| formula | system | theory | remark | infrared intensity (per cell, field normal to the surface) [km/mol] |
|---|---|---|---|---|
| α-cristobalite SiO$_{2}$(101) slab bearing 4.9 single silanols (≡Si-OH) per square nanometer of surface | band of the O-H stretch of weakly hydrogen-bonded OH bonded to Si (the lower in wavenumber of 2 such; 2 modes per cell) at the reacting site before the step O-H* + HfBr4 → O-HfBr3* + HBr, cell covering 1.6 square nanometres | PBEsol | not checked against measurements | 30 |